DFT results

amorphous HfO2 with 6.7 OH/nm², reaction O-H* + HfCl4 → O-HfCl3* + HCl at a full inhibitor layer of acetylacetone (enol) (bound by Hacac + OH* → C5H7O2* + H2O; 3.3 per nm²), 1.19 nm² cell; HSE06-D3(BJ)//r²SCAN+rVV10 (remark: not checked against measurements; one patch of a glass that a learned potential made); reaction energy to the adsorbed products, relative to the separated reactants -0.76 eV; reaction energy from the separated reactants to the separated products -0.26 eV